Computed values

* WMo (R-3m), at 6 GPa: DFT-r2SCAN mean density of states in a window of roughly ±0.2 eV centred on EF 0.688 states/eV per atom, Fermi velocity averaged over the Fermi surface 7.252 10⁵ m/s
* Ru₂NbZrSi₂ (Pm, No. 6), +2% biaxial strain in the (010) plane: PET-OMat-S (machine-learned potential) strain energy 9.631 meV per atom, mean in-plane stress (negative in compression) 4.711 GPa
* SnSiO₄ (Pc, No. 7), +2% biaxial strain in the (001) plane, other dimensions held: DFT (LDA) (remark: doubtful) orientationally averaged effective hole mass (harmonic average) 4.262 m₀
* Ti₂SnBaO₆ (I4mm, No. 107): DFT-PBE calculated minimum direct band gap 2.424 eV
* CoMgO₂ (Pmmm, No. 47), +2% biaxial strain in the (100) plane: AM05 (remark: doubtful) mean density of states in a window of roughly ±0.4 eV centred on EF 0.701 states/eV per atom
* MnCoO3 (R-3): SevenNet-0 (machine-learned potential) Hill-averaged shear modulus GH 47.39 GPa, E_VRH 127.0 GPa, second-order elastic constant C11 206.1 GPa, second-order elastic constant C12 104.1 GPa, second-order elastic constant C13 89.31 GPa, second-order elastic constant C33 208.1 GPa
* NiPtSi (P6₃/mmc, No. 194): optB88-vdW (remark: doubtful: it relaxed to a cell whose proportions differ from the given one's by over 8%) mean density of states in a window of roughly ±0.2 eV centred on EF 0.451 states/eV per atom
* Cu: optB88-vdW bulk modulus K 138 GPa [measured: bulk modulus 137 GPa (fcc)]